Simulation summary

Q: What does DFT-PBEsol give for substitutional As on the Ga site in GaInZnO4 [R3m, no. 160] (ordered structure, neutral charge state)?
A: The As–O distance (5th nearest O atom) is 2.05 Å and the As–O stretching force constant for the 5th nearest O atom is 1.4 eV/Å².

Task: estimate the rev-vdW-DF2//r2SCAN+rVV10 result for the etch step *Hf + *NH2 + HF(g) + HF(g) → *Hf-F + HF(g) + NH3(g) (HF turning NH2 into NH3, with a second HF as the proton's relay) on aminated monoclinic HfO2(001), with 3.8 bridging NH2 and 3.8 bridging OH per nm² (in-plane supercell area: 1.06 nm2) (remark: not checked against measurements; the surface is metastable, as it has a lower form).
Answer: energy change of reaction, separated reactants to products after desorption -0.33 eV and overall reaction energy at the most favorable site found, separated reactants to separated products -1.03 eV

Task: estimate the r2SCAN on r2SCAN+rVV10 geometries result for a C atom (bonded to H, O and C) of intact adsorbed MeCHO on dried amorphous SiO2, with strained, exposed Si and 1.4 free OH per nm² (coverage 0.69 per nm²) (remark: one small patch, and a learned potential made the glass; the surface is metastable, as it has a lower form; at best metastable, as a reacted form is lower).
Answer: Bader charge on C in the ground state 0.87 e

Q: What does HISS give for one added water molecule (whole or as two hydroxyls) in amorphous In-Zn oxide (In:Zn = 5:1) (mean over sites beside voids) (remark: a learned potential made the glass; not checked against measurements, and a related check on crystals missed)?
A: The energy of two hydroxyls relative to the intact molecule is -0.85 eV.

Q: What does RPBE//rev-vdW-DF2 give for *MoCl4 → *MoCl3 + *Cl on NH*-precovered Mo(110), 7.1 NH* nm⁻² (periodic surface cell of 1.12 square nanometres) (remark: the layer has a lower arrangement that the search missed; the barrier may be far too high, as the path may not begin at the reactant's lowest pose; the layer rearranges into a higher form than its reference, and a lower one may exist; the search may have missed a lower arrangement of the layer)?
A: The E_TS − E(gas-phase reactant) is -1.93 eV and the difference in gas-referenced transition-state energy between the covered and clean surfaces (covered − clean) is 1.50 eV.

Q: What does RPBE on r2SCAN geometries give for substitutional Mn on the Al site in AlNi [Pm-3m, no. 221] (element-rich limits at μ_i = μ_i(pure element) or where a vacancy formation energy reaches zero, other compounds neglected) (remark: not checked against measurements)?
A: The defect formation energy of dissolved Mn, Ni-rich chemical potentials, bulk Mn reference is -0.30 eV and the defect formation energy of dissolved Mn, Al-rich chemical potentials, bulk Mn reference is 0.74 eV.

Task: estimate the RPBE//rev-vdW-DF2 result for CHCHC on CN-precovered Rh(111) (2.0 CN/nm²) (periodic surface cell of 1.01 square nanometres) (remark: the same calculation in rev-vdW-DF2 missed its lab check on clean surfaces).
Answer: formation energy with CH4(g) and H2(g) as reference states 4.23 eV and change in E_ads with respect to the pristine surface (positive = less strongly bound) 0.00 eV

Task: estimate the rev-vdW-DF2 on r2SCAN+rVV10 geometries result for the reaction B-O + NH3 → B-NH2 + H-O of one molecule with one B-O bond in borosilicate glass with four B to 15 Si (modelled as Si30B8O72) (at one 1.37 Å bond picked for a low transition state, with the attacked B bonded to 3 O, and the leaving O to 1 B and 1 Si at an angle of 124° to the bond) (remark: barely checked against measurements; the glass is a bond-switching model; probably about 0.2 eV too low, to judge by coupled cluster on molecules).
Answer: transition-state energy relative to the gas-phase molecule and pristine glass 0.33 eV and barrier to reaction from the molecule's energetically most favourable state beside the bond 1.30 eV

Q: What does rev-vdW-DF2 give for Ta(NH3)I4 adsorbed on (10-11)-oriented ε-TaN terminated by nitrogen atoms (remark: some starts fell apart, so it may be short-lived)?
A: The adsorbate net charge from Bader charge analysis is -0.28 e, the adsorbate-induced work function change, one adsorbate per 1.12 nm² is 0.30 eV and the harmonic ν_max of the adsorbate is 3409 cm^-1.

Task: estimate the ωB97M-V/SMD//B3LYP-D4 result for the intermediate in the aqueous cleavage of the Si-O bond of Si(CH3)(OH)2-OSiH3 (a cluster model of a low-k organosilicate) by HCl (3 further explicit waters, etchant at 1 mol/L, its parts already together, associative path; at this point: adduct).
Answer: Wiberg bond order between the central Si and the leaving O 0.36, net atomic charge of the silicon centre from intrinsic atomic orbitals 1.67 e, q_IAO(leaving O) -0.85 e and Wiberg bond order (WBO) of the new silicon–chlorine bond 0.56

Q: What does rev-vdW-DF2 give for the band of the symmetric Si-C stretch of CH3 bonded to Si (one mode per cell) at the reacting site after the step O-H* + SiMe3(NMe2) → O-SiMe3* + HNMe2 on hydroxylated (0001) surface of wurtzite ZnO with 5.6 bridging OH groups per nm² (slab model with a cell area of 1.1 nm²) (remark: such values missed their lab check in r2SCAN+rVV10; the slab has an unscreened polarization field; the product may have lower forms)?
A: The harmonic wavenumber is 587 cm^-1.

Task: estimate the DFT-PBEsol result for the band of the antisymmetric deformation of CH3 bonded to N (the higher in wavenumber of 2 such; one mode per cell) at the reacting site after the step Si-H* + Hf(NEtMe)4 → Si-NEtMe* + HfH(NEtMe)3 on H–Si(100)(2×1) with one Si–H bond per dimer atom (slab model with a cell area of 1.2 nm²) (remark: the product may have lower forms).
Answer: harmonic wavenumber 1434 cm^-1

Q: What does r2SCAN+rVV10 give for the reaction Si-C + NH3 → Si-NH2 + H-C of one molecule with one Si-C bond in amorphous SiBCN with 8% H (modelled as Si28B24N54C8H10) (at one 1.77 Å bond picked for a low transition state and for a low product, with the attacked Si bonded to 2 N and 1 C, and the leaving C to 1 B and 2 Si at angles of 110° and 117° to the bond) (remark: not checked against measurements; the glass is a bond-switching model; this glass's gap and easiest reactions may be those of defects)?
A: The energy of the pre-reaction complex relative to the gas-phase molecule and the bare glass is -1.88 eV.

Task: estimate the DFT-r2SCAN result for AuMg3 [P63cm, no. 185] (r2SCAN-relaxed structure).
Answer: product of bulk resistivity and electron mean free path for current along a, with constant mean free path 14.9 ×10⁻¹⁶ Ω m², (ρ₀λ)_c, constant mean free path 20.1 ×10⁻¹⁶ Ω m² and ρλ (constant λ, from direction-averaged σ) 16.3 ×10⁻¹⁶ Ω m²

Q: What does HSE06 on r2SCAN geometries give for an O atom (bonded to 3 In and 1 Zn; 3.72 Å from the defect) at interstitial H (charge +1; as a hydroxyl; nearest metals Zn at 2.4 Å, In at 2.5 Å, In at 2.7 Å, Ga at 3.0 Å and In at 3.0 Å) in amorphous multicomponent oxide with In, Ga and Zn cations in a mole ratio of 3:1:2 (remark: such values missed their lab check; a learned potential made the glass; the sign means little, as η is near 1)?
A: The ¹⁷O NMR quadrupolar coupling parameter C_Q is 2.68 MHz.

Task: estimate the r2SCAN+rVV10//rev-vdW-DF2 result for Hf(HCl)(NH)Cl2 adsorbed on Hf/N-terminated HfN(100) (remark: the same calculation in rev-vdW-DF2 missed its lab check).
Answer: energy of formation from Hf(s), HCl(g), NH3(g) and H2(g) -6.97 eV